Computed values

We ran RPBE at r²SCAN's lattice on a Zr-for-Y substitution adjacent to interstitial O in C-type yttrium oxide (charge state -2, C1 symmetry) and found that its O-Zr bond distance at the defect site is 2.073 Å.